DFT results

Q: What does r²SCAN+rVV10 with dielectric-dependent hybrid r²SCAN band edges give for the cubic ZnTe(110)/tetragonal CdSnAs$_{2}$(110) interface (remark: not checked against measurements)?
A: The valence band lineup (ZnTe measured from CdSnAs$_{2}$) is -0.31 eV and the conduction band lineup (ZnTe measured from CdSnAs$_{2}$) is 1.80 eV.

Task: estimate the r²SCAN+rVV10 result for hexagonal NiAs(10$\bar{1}$0) on orthorhombic RuGa$_{2}$(111).
Answer: minimum distance across the interface d$_{min}$ 2.37 Å and potential step due to the interface dipole 0.41 eV

Task: estimate the r²SCAN+rVV10 result for P-6m2 InSe(0001) on R-3 CrGeTe3(0001).
Answer: W$_{sep}$ 0.27 J/m², minimum distance across the interface d$_{min}$ 3.88 Å and potential step due to the interface dipole 0.04 eV

Task: estimate the r²SCAN result for interstitial H at the SiO$_{2}$/Si(001) interface, graded model (1.69×10¹⁴/cm²) (remark: another sort of site lies lower; a lone dopant may differ; an idealized interface; this method failed its lab check).
Answer: segregation energy relative to bulk silicon -0.40 eV and ΔV$_{dopant}$ (electron energy, SiO$_{2}$ − Si) -0.28 eV

Task: estimate the HSE06+SOC result for the interface of Hg$_{x}$Zn$_{1-x}$S (x = 0.4375) with Hg$_{x}$Zn$_{1-x}$S (x = 0.3125), (001) orientation, at the in-plane lattice constant of ZnSe.
Answer: conduction band lineup (Hg$_{0.3125}$Zn$_{0.6875}$S measured from Hg$_{0.4375}$Zn$_{0.5625}$S) 0.294 eV, valence band lineup (Hg$_{0.4375}$Zn$_{0.5625}$S measured from Hg$_{0.3125}$Zn$_{0.6875}$S) -0.037 eV, calculated band gap of Hg$_{0.4375}$Zn$_{0.5625}$S 1.719 eV and calculated band gap of Hg$_{0.3125}$Zn$_{0.6875}$S 1.976 eV

Task: estimate the r²SCAN with hybrid band edges result for amorphous AlLuO$_{3}$ on top of SiGe (remark: a learned potential made the glass; this method failed its lab check).
Answer: conduction-band offset ΔE$_{c}$ (barrier for electrons) 2.439 eV and valence-band offset ΔE$_{v}$ (barrier for holes) 3.077 eV

Q: What does r²SCAN+rVV10 with HSE06 band edges give for the cubic KNiF$_{3}$(110)/cubic GaN(110) interface?
A: The valence band lineup (KNiF$_{3}$ measured from GaN) is -2.30 eV and the conduction band lineup (KNiF$_{3}$ measured from GaN) is 0.94 eV.

Q: What does dielectric-dependent PBE0 give for amorphous AlScO$_{3}$ on top of GaN (remark: a learned potential made the glass)?
A: The calculated gate dielectric bandgap is 6.533 eV.

Q: What does r²SCAN give for ZrGa$_{2}$ deposited on GaN(0001)?
A: The specific interfacial energy is 0.37 J/m².

Q: What does r²SCAN+rVV10 give for Mo0.25W0.75S2 on WTe2?
A: The adhesion energy is 17.68 meV/Å^2, the d$_{interlayer}$ is 3.657 Å and the interface dipole barrier is 0.09 eV.

Q: What does r²SCAN give for amorphous Ga$_{0.7}$Ti$_{0.3}$O$_{1.65}$ on top of Ge (remark: a learned potential made the glass; this method failed its lab check)?
A: The volumetric mass density of the gate dielectric is 4.317 g/cm^3 and the ε$_{inf}$ (insulator) is 3.647.

Q: What does r²SCAN with hybrid band edges give for amorphous Y0.7Si0.3O1.41N0.16 on GaN (remark: a learned potential made the glass; this method failed a lab check: barrier for electrons)?
A: The conduction-band offset ΔE$_{c}$ (barrier for electrons) is 2.053 eV.

Task: estimate the r²SCAN+rVV10 with HSE06 band edges result for cubic MgS(100) contacted by rock-salt ThGe(100) (remark: this method failed a lab check: a barrier's change between two metals on one substrate).
Answer: E$_{c}$ − E$_{F}$ at the interface 1.22 eV and E$_{F}$ − E$_{v}$ at the interface 2.61 eV

Task: estimate the r²SCAN+rVV10 result for orthorhombic GeS(001) on cubic Ge(111).
Answer: W$_{sep}$ 0.75 J/m², minimum distance across the interface d$_{min}$ 2.47 Å and potential step due to the interface dipole -0.57 eV

Task: estimate the r²SCAN with HSE06 band edges result for Lu$_{3}$Si$_{5}$ deposited on CdTe(001) (remark: this method failed a lab check: a barrier's change between two contacts on one III–V crystal; this method failed a lab check: a barrier's change between two nitrides or other such compounds on Si or Ge).
Answer: E$_{c}$ − E$_{F}$ at the interface 0.29 eV and E$_{F}$ − E$_{v}$ at the interface 0.96 eV

Task: estimate the HSE06+SOC result for the interface of Zn$_{0.125}$Mg$_{0.875}$S$_{0.6875}$Se$_{0.3125}$ with ZnS$_{0.6875}$Se$_{0.0625}$Te$_{0.25}$, (001) orientation, at the in-plane lattice constant of ZnSe.
Answer: conduction band lineup (ZnS$_{0.6875}$Se$_{0.0625}$Te$_{0.25}$ measured from Zn$_{0.125}$Mg$_{0.875}$S$_{0.6875}$Se$_{0.3125}$) -0.223 eV, valence band lineup (Zn$_{0.125}$Mg$_{0.875}$S$_{0.6875}$Se$_{0.3125}$ measured from ZnS$_{0.6875}$Se$_{0.0625}$Te$_{0.25}$) -1.298 eV, calculated band gap of Zn$_{0.125}$Mg$_{0.875}$S$_{0.6875}$Se$_{0.3125}$ 3.769 eV and calculated band gap of ZnS$_{0.6875}$Se$_{0.0625}$Te$_{0.25}$ 2.248 eV

Measurements on Ni on ZrO2 find a work of adhesion of 0.9 J/m² (liquid metal).
Q: What does r²SCAN+rVV10 give for Ni(001)/polar orthorhombic hafnia-type ZrO$_{2}$(210) (remark: this method failed a lab check: a work of adhesion's change between two substrates)?
A: The W$_{sep}$ is 1.73 J/m², the min(W$_{sep}$, 2γ_metal) is 1.73 J/m² and the Young–Dupré contact angle is 114 degrees.

Task: estimate the HSE06+SOC result for the interface of GaAs$_{1-x}$P$_{x}$ (x = 0.875) with In$_{x}$Al$_{1-x}$P (x = 0.0625), (110) orientation, at the in-plane lattice constant of GaP$_{0.9375}$Sb$_{0.0625}$.
Answer: conduction band lineup (In$_{0.0625}$Al$_{0.9375}$P measured from GaAs$_{0.125}$P$_{0.875}$) -0.549 eV, valence band lineup (GaAs$_{0.125}$P$_{0.875}$ measured from In$_{0.0625}$Al$_{0.9375}$P) 0.612 eV, calculated band gap of GaAs$_{0.125}$P$_{0.875}$ 2.143 eV and calculated band gap of In$_{0.0625}$Al$_{0.9375}$P 2.207 eV

Task: estimate the r²SCAN+rVV10 result for TiSi$_{2}$(010) (Fddd) on cubic ScAl$_{3}$(100).
Answer: W$_{sep}$ 2.52 J/m², minimum distance across the interface d$_{min}$ 2.41 Å and Φ(TiSi$_{2}$) − Φ(ScAl$_{3}$) 0.77 eV

Task: estimate the r²SCAN result for TaGe$_{2}$ deposited on SiGe(110).
Answer: specific interfacial energy 1.09 J/m²

Q: What does r²SCAN+rVV10 with HSE06 band edges give for orthorhombic Sb$_{2}$S$_{3}$(100) contacted by hexagonal AuSn(0001) (remark: this method failed a lab check: a barrier's change between two metals on one substrate)?
A: The E$_{c}$ − E$_{F}$ at the interface is 0.56 eV and the E$_{F}$ − E$_{v}$ at the interface is 1.23 eV.

Task: estimate the r²SCAN with HSE06 band edges result for MoRh$_{3}$ deposited on AlGaN$_{2}$(10$\bar{1}$0) (remark: this method failed its lab check).
Answer: E$_{c}$ − E$_{F}$ at the interface 2.20 eV and E$_{F}$ − E$_{v}$ at the interface 1.99 eV

Q: What does r²SCAN+rVV10 give for cubic YbHg(110) on monoclinic Y$_{2}$MoO$_{6}$(100)?
A: The minimum distance across the interface d$_{min}$ is 2.19 Å and the potential step due to the interface dipole is -0.65 eV.

Q: What does r²SCAN give for Sr$_{5}$Si$_{3}$ deposited on Si(001)?
A: The specific interfacial energy is 0.22 J/m².